Simulation summary

Q: What does harmonic transition-state theory on rev-vdW-DF2 give for the reaction MoCp(CO)2(NO)* → Mo(cyclo[CCHCHCHCH])(CO)2(NO)* + H* on Mo(110) precovered with 6.8 O per nm² (1.75 nm² of surface per periodic cell) (remark: this method missed its lab check on clean surfaces' barriers; the barrier may be too high, as the path starts above the reactants' lowest state; may be too fast, as any rise to the separated fragments isn't counted)?
A: The log10 γ (reaction probability per gas-phase collision with the surface, no blocking by the layer, 300 °C) is 0.0.

Q: What does PW6B95-D3(BJ)//ωB97X-D3(BJ) give for the gas-phase abstraction pathway from RhH(CO)4 + CF3 to Rh(CO)4 + CHF3 (remark: the same calculation in ωB97M-V missed its lab check on transition metals' reaction enthalpies)?
A: The ΔH_rxn at 298 K is -162.8 kJ/mol.

Task: estimate the ωB97M-V/SMD//B3LYP-D4 result for TS1 for HF-induced cleavage of the Si-Si bond of the Si cluster model SiF3-SiH(SiH3)2 in water (3 further explicit waters, etchant at 1 mol/L, associative path; at this point: Si-F forms and H transfer).
Answer: WBI(Si–Si_leaving) 0.93, partial charge on the central Si from IAO population analysis 1.69 e, IAO charge on the leaving Si -0.06 e and Wiberg index of the developing Si···F bond 0.09

Q: What does harmonic transition-state theory on rev-vdW-DF2 give for the reaction Ru(acac)2(CO)2* + H* → Ru(acac)(CO)2* + Hacac* on Ru(0001) precovered with 7.5 H per nm² (1.59 nm² cell, Hacac: acetylacetone (enol), acac: acetylacetonate) (remark: this method missed its lab check on clean surfaces' barriers; only an estimate, as no saddle converged; may be too fast, as any rise to the separated fragments isn't counted)?
A: The lg(kf/s⁻¹) at 200 °C, site-normalised, unit coverages is 0.1, the lg(kf/s⁻¹) at 300 °C, site-normalised, unit coverages is 2.8 and the lg(kf/s⁻¹) at 400 °C, site-normalised, unit coverages is 4.8.

Q: What does r2SCAN molecular dynamics give for a recoiling Sb atom in GaSb (F-43m) (bonded to 4 Ga, 144-atom cell at 0 K, kicked about 3° off [-1-1-1], 3° from pointing at a bonded neighbour, on a line that passes 0.1 Å from the Ga atom 2.6 Å ahead, one trajectory after a recoil of 8.29 eV)?
A: The distance between the recoiling atom and its original site 8.04 fs into the recoil is 0.29 Å, the distance between the recoiling atom and its original site 11.25 fs into the recoil is 0.40 Å, the distance between the recoiling atom and its original site 18.1 fs into the recoil is 0.62 Å, the distance between the recoiling atom and its original site 26.53 fs into the recoil is 0.82 Å, the distance between the recoiling atom and its original site 35.44 fs into the recoil is 0.95 Å and the distance between the recoiling atom and its original site 50.74 fs into the recoil is 1.01 Å.

Q: What does rev-vdW-DF2 give for the band of the O-H stretch of OH bonded to three La (one mode per cell) at the reacting site after the step O-H* + O-HfCl3* → (O)2HfCl2* + HCl (earlier: HfCl4 binds at O-H and loses Cl as HCl) on hydroxylated h-La2O3(0001) (10.0 OH nm⁻²) (cell covering 1.2 square nanometres) (remark: one of several forms of this termination; the product may have lower forms)?
A: The mean internuclear distance r of the bonds taking part in the stretch is 0.972 Å.

Task: estimate the PBEsol result for Ti at the Cu(111)/Ta-terminated rock-salt TaN(111) coincidence interface (A = 0.72 nm² per solute, coincidence lattice of 13:9 surface meshes, azimuthal rotation 13.9°, TaN strained by -2.3% and -2.3%) (remark: not checked against measurements; an idealized interface, with no sites tried inside the TaN; the partner has distorted).
Answer: solute segregation energy to the lowest-energy site from a substitutional site in bulk Cu (negative if bound) -0.36 eV

Task: estimate the r2SCAN+rVV10 result for the reaction O-H* + TiCl4 → O-TiCl3* + HCl (first ligand exchange) on α-Al2O3(0001) after chlorination, with 5.1 terminal Cl/nm² and 5.1 bridging OH/nm² (calculated in a cell of 1.37 square nanometers).
Answer: change in outward dipole moment per cell from the pre-reaction to the post-reaction surface (any gaseous product removed) 0.27 e Å

Task: estimate the r2SCAN ΔSCF on r2SCAN+rVV10 geometries result for an S atom (in C4H9S; bonded to C, and to 2 Si of the surface) of reacted BuSH (split into C4H9S (on Si) and H (on Si)) on bare NiSi (010) substrate (Pnma axes, b < a, c) (adsorbate coverage of 0.89 per nm²) (remark: not checked against measurements; the thin slab distorts; the surface is metastable, as it has a lower form; other products may be lower).
Answer: core-level S 2p3/2 binding-energy shift (relative to S bonded to H and C in gaseous BuSH, after adding the adsorbate-free surface's work function) -1.56 eV, initial-state part of the S 2p3/2 shift (relative to S bonded to H and C in gaseous BuSH, after adding the adsorbate-free surface's work function) 1.86 eV and final-state (screening) part of the S 2p3/2 shift (relative to S bonded to H and C in gaseous BuSH, after adding the adsorbate-free surface's work function) -3.42 eV

Task: estimate the r2SCAN+rVV10 result for the etch step (*Si)(*SiH)2SiCl + HF(g) → (*Si)(*SiH)SiClF + *SiH2 (HF breaking the Si-Si chain bond) on Si(110) with a single hydrogen atom chemisorbed on each first-layer silicon atom (computational cell spanning 1.25 nm² in the surface plane).
Answer: zero-point energy term ΔZPE in the reaction barrier from the adsorbed state -0.13 eV, vibrational zero-point correction to the saddle-point energy relative to the infinitely separated reactants -0.07 eV, zero-point contribution to the adsorption energy of the reactant 0.05 eV and change in zero-point energy from the separated reactants to the product 0.04 eV

Q: What does HSE06 (relaxed in HSE06) + transition-state theory with r2SCAN prefactors give for interstitial H in amorphous In-Sn-Zn-O with an In:Sn:Zn atomic ratio of 1:1:1 (150-atom supercell, sample 6) (remark: a learned potential made the glass; the activation energy is too high, to judge by measurements on In-Ga-Zn oxides)?
A: The log10 diffusion coefficient (cm²/s) of the defect with charge +1 at T = 100 °C is -19.9, the log10 diffusion coefficient (cm²/s) of the defect with charge +1 at T = 200 °C is -16.0, the log10 diffusion coefficient (cm²/s) of the defect with charge +1 at T = 300 °C is -13.4 and the log10 diffusion coefficient (cm²/s) of the defect with charge +1 at T = 400 °C is -11.5.

Task: estimate the r²SCAN result for a Si vacancy defect near the (001) Si/HfSiO4 interface (Si side of interface 1 (upper Si(001) face adjoining HfSiO4), depth 4.6 Å, site with 4 Si neighbors) (remark: one site in one model; a nearby site is lower; a lower state of another sort isn't counted; not converged with the cell's size; the same calculation in HSE06 missed its lab check).
Answer: effective correlation energy U for defect charge q = +1 0.23 eV, effective correlation energy U for defect charge q = 0 0.56 eV and effective correlation energy U for defect charge q = -1 0.31 eV